Computed values

Formula & Symmetry & System & Method & Remark & Result & measured \\
\hline
tetragonal MnBeS$_{2}$ & I$\bar{4}$2d & - & RS-DDH & - & net spin moment 0.00 μB/atom & - \\
trigonal AlGaNSb & P3m1 & - & DFT (LDA) & - & ΔH$_{f}$ -0.05 eV/atom & - \\
orthorhombic HfSiO$_{4}$ & Cmmm & - & DD-PBE0 & - & calculated E$_{g}$ 4.14 eV & HfSiO4 (amorphous): band gap 6.0 eV \\
hexagonal Bi$_{2}$SnHf$_{6}$ & P$\bar{6}$2m & ordered P$\bar{6}$2m structure with 42% unlike-atom pairs & DFT-r2SCAN & doubtful: a label or description may not fit the structure that was computed & E − E(P$\bar{6}$2m order, 50% unlike pairs) 33.09 meV atom⁻¹ & - \\
orthorhombic Ga$_{2}$Pd$_{5}$Sr & Immm & (100)-plane biaxial strain: +2.4% & SOGGA11 & - & DOS within ~0.2 eV of E$_{F}$ 0.312 states/eV per atom & - \\
tetragonal MgPb$_{3}$Se$_{4}$ & I4/mmm & - & DFT-PBEsol & - & V/N 26.7 Å3/atom & - \\
tetragonal ordered Hg$_{0.4}$Zn$_{0.6}$Te & I$\bar{4}$m2 & (001)-plane biaxial strain: -1.5% & Stillinger-Weber (force field) & - & V/N 30.0 Å3/atom & - \\
tetragonal Fe$_{2}$CrScC & P4/mmm & - & PET-OMat-S (machine-learned potential) & - & bulk elastic modulus 153 GPa & - \\
Sr2Rh2GeSi & P4mm & - & PET-OMat-S (machine-learned potential) & - & second-order elastic constant C$_{44}$ 34.24 GPa; ν$_{H}$ 0.221; aggregate compressional wave velocity V$_{P}$ 4.402 km s⁻¹; polycrystalline transverse sound velocity 2.635 km s⁻¹; θ$_{D}$ from the mean sound velocity 297.1 K & - \\
monoclinic Ni$_{10}$Mn & C2/m & +3.6% axial strain in the [010] direction & DFT-PBEsol & - & longest Mn–neighbour distance in the first coordination sphere 2.499 Å; average transverse strain -1.211 % & - \\
Sr3MnBi2O9 & P-3m1 & - & DFT-r2SCAN & - & unit cell dimension a 5.823 Å; cell length c 7.195 Å; density 6.915 g cm⁻³; average nearest-neighbor distance 2.181 Å & - \\
orthorhombic Pt$_{2}$Nb$_{3}$W$_{3}$ & Pmm2 & - & DFT-HSE06 & without LO-TO splitting & highest-frequency Γ mode without LO–TO splitting 324 cm^-1 & - \\
monoclinic Bi$_{2}$Ge$_{2}$Se$_{7}$ & C2/m & - & DFT-HSE06 & - & calculated direct band gap 0.663 eV & - \\
CdHg4Te5 & I-4 & - & DFT-PBEsol & - & ΔH$_{f}$ -0.19 eV/atom & - \\
Sr2SiCN4 & C2/m & -1.6% biaxial strain in the (001) plane & DFT-PBEsol & - & longest C–neighbour distance in the first coordination sphere 1.240 Å; out-of-plane strain ε$_{⊥}$ for the (001) orientation 3.997 % & - \\
monoclinic SnCaBr$_{4}$ & C2/m & - & DFT (LDA) & - & V/N 30.7 Å3/atom & - \\